DFT results

[the Wannier-Mott model (on r2SCAN's masses and permittivity)] ScInO3 (space group R-3): Eb (Wannier-Mott) = 0.271 eV, exciton Bohr radius (Wannier-Mott model) = 6.1 angstrom
[the Wannier-Mott model (on r2SCAN's masses and permittivity)] In2Te3 (space group Cc): Eb (Wannier-Mott) = 0.015 eV, exciton Bohr radius (Wannier-Mott model) = 53.1 angstrom
[the Wannier-Mott model (on r2SCAN's masses and permittivity)] Lu3O4I (space group Cmcm): Eb (Wannier-Mott) = 0.248 eV, exciton Bohr radius (Wannier-Mott model) = 6.7 angstrom
[the Wannier-Mott model (on r2SCAN's masses and permittivity)] cadmium germanium nitride (space group I-42d): Eb (Wannier-Mott) = 0.039 eV, exciton Bohr radius (Wannier-Mott model) = 30.4 angstrom
[the Wannier-Mott model (on r2SCAN's masses and permittivity)] LiAcTeF2 (space group R-3m): Eb (Wannier-Mott) = 0.238 eV, exciton Bohr radius (Wannier-Mott model) = 7.1 angstrom
[the Wannier-Mott model (on r2SCAN's masses and permittivity)] mercury(II) tungstate (space group C2/c): Eb (Wannier-Mott) = 0.385 eV, exciton Bohr radius (Wannier-Mott model) = 4.0 angstrom